First-principles data

HSE06@PBE run on ordered Ge0.25Si0.75O2 (Cmmm), neutral vacant O site (site 2 of 3), 24-atom cell finished: calculated largest energy gap near the Fermi level = 4.148 eV, calculated energy gap between occupied and unoccupied states = 4.148 eV
PBE run on 2H-WS2 (P63/mmc) finished: calculated largest energy gap near the Fermi level = 1.032 eV, calculated energy gap between occupied and unoccupied states = 1.032 eV [experiment: band gap 1.35 eV (2H, bulk)]
PBEsol run on zinc-blende CdSe (F-43m), I substituting for Se, 1 in 16 finished: calculated largest energy gap near the Fermi level = 0.469 eV, calculated energy gap between occupied and unoccupied states = 0.000 eV [experiment: undoped CdSe (zincblende, F-43m): band gap 1.7 eV (300 K)]
r2SCAN run on AlN, two-dimensional crystal finished: calculated largest energy gap near the Fermi level = 3.408 eV, calculated energy gap between occupied and unoccupied states = 3.408 eV